A two-dimensional crystal of KSnFI2 (space group P21/m) (layer number N = 1) was studied in r2SCAN+D3(BJ), where its hole mass (harmonic mean over directions) equals 0.696 m_e. YAgSe2 (space group P2/m) was studied in WC, where its hole mass (harmonic mean over directions) equals 0.308 m_e. Within DFT-LDA, PbGe2F6 (space group C2/m) is found to have a hole mass (harmonic mean over directions) of 1.314 m_e. MgZn2WN4 (space group I-42m) was studied in r2SCAN+rVV10+SOC, where its hole mass (harmonic mean over directions) equals 0.895 m_e. Within r2SCAN+D3(BJ), In3GaTeSe2S (space group Pm) is found to have a hole mass (harmonic mean over directions) of 0.271 m_e, a shear modulus (Hill average) of 15.36 GPa, a Young's modulus (Hill average) of 38.93 GPa, an energy of mixing from In4TeSe2S and Ga4TeSe2S in the Pm structure of -0.239 meV/atom and a Poisson's ratio (Hill average) of 0.267. ordered Cs0.5K0.5MgSb (space group P4mm) was studied in BEEF-vdW, where its hole mass (harmonic mean over directions) equals 0.522 m_e, its shear modulus (Hill average) equals 10.79 GPa, its Young's modulus (Hill average) equals 26.68 GPa, its elastic constant C11 equals 45.95 GPa, its elastic constant C12 equals 6.30 GPa and its elastic constant C13 equals 9.85 GPa. Within DFT (r2SCAN), lanthanum disilicate (space group C2/m) (remark: doubtful) is found to have a hole mass (harmonic mean over directions) of 2.309 m_e. Within rVV10, a two-dimensional crystal of ZrTeS4 (space group C2/m) (3-layer stack) is found to have a hole mass (harmonic mean over directions) of 0.229 m_e. Within DFT (r2SCAN), In4Al5Ga3P6As6 (space group P1) is found to have a hole mass (harmonic mean over directions) of 0.274 m_e and an energy of mixing from In2Ga4P3As3 and In2Al4P3As3 in the P1 structure of 2.227 meV/atom. Zn2AlInN2O2 (space group Pc) was studied in mBJ (remark: doubtful), where its hole mass (harmonic mean over directions) equals 0.982 m_e. GaAlSe3 (space group C2/m) was studied in PBEsol+D3(BJ), where its hole mass (harmonic mean over directions) equals 1.106 m_e. KScTi2O6 (space group C2/c) was studied in DFT (PBEsol), where its hole mass (harmonic mean over directions) equals 2.615 m_e, its shear modulus (Hill average) equals 25.32 GPa, its Young's modulus (Hill average) equals 66.97 GPa, its Poisson's ratio (Hill average) equals 0.322 and its longitudinal speed of sound in a polycrystal equals 5.750 km/s.